Simulation summary

an m-ZrO2 (101) slab in vacuum (P21/c, 8 cation layers) (H2O uptake: 2 per 42 Å² per face) was studied in r²SCAN+rVV10 (remark: not checked against measurements), where its surface stress f along the 5.23 Å cell axis (f > 0 for tension) equals 1.02 N/m, its surface stress perpendicular to the 5.23 Å cell edge (tensile positive) equals -0.53 N/m and its absolute shear surface stress along the 5.23 Å lattice vector equals 0.01 N/m.